Computed values

formula	symmetry	functional	remark	result
ZrSiTe	P4/nmm	HSE06 with spin–orbit coupling	-	undoped Seebeck coefficient (a, 600 K) -8 μV/K
RbNdTe2	R-3m	r²SCAN with spin–orbit coupling	-	undoped Seebeck coefficient (a, 600 K) 66 μV/K; undoped Seebeck coefficient (c, 600 K) -747 μV/K
Ba3TeS2	P-3m1	HSE06 with spin–orbit coupling	-	undoped Seebeck coefficient (a, 900 K) -542 μV/K; undoped Seebeck coefficient (c, 900 K) -1263 μV/K
AlSnSe	R-3m	HSE06 with spin–orbit coupling	-	undoped Seebeck coefficient (300 K) -11 μV/K; undoped Seebeck coefficient (600 K) -18 μV/K
Nb2SrO4	Pbcm	HSE06 with spin–orbit coupling	-	undoped Seebeck coefficient (a, 900 K) 368 μV/K; undoped Seebeck coefficient (b, 900 K) -190 μV/K; undoped Seebeck coefficient (c, 900 K) 263 μV/K
Ir4Si5	P21/m	r²SCAN with spin–orbit coupling	The undoped crystal's own electrons and holes change the coefficient by 10 μV/K or more up to 10²¹ per cm³ at 300 K, up to 10²¹ at 600 K and up to 10²¹ at 900 K, and the second set's often at heavier doping and lower temperature too. Those values, of which some even have their sign reversed, hang on the overlap, and on giving electrons and holes the same relaxation time. HSE06 gives these bands no gap	undoped Seebeck coefficient (600 K) -2 μV/K; undoped Seebeck coefficient (900 K) -3 μV/K
2H-MoSe2	-	HSE06 with spin–orbit coupling	-	undoped Seebeck coefficient (600 K) -254 μV/K
SiAs4Te7	P-3m1	r²SCAN with spin–orbit coupling	The undoped crystal's own electrons and holes change the coefficient by 10 μV/K or more up to 10¹⁹ per cm³ at 300 K, up to 10²⁰ at 600 K and up to 10²⁰ at 900 K, and the second set's often at heavier doping and lower temperature too. Those values, of which some even have their sign reversed, hang on the gap, and on giving electrons and holes the same relaxation time. r2SCAN usually makes a gap too narrow. HSE06 gives these bands a gap of 0.17 eV	undoped Seebeck coefficient (300 K) 94 μV/K; undoped Seebeck coefficient (600 K) 4 μV/K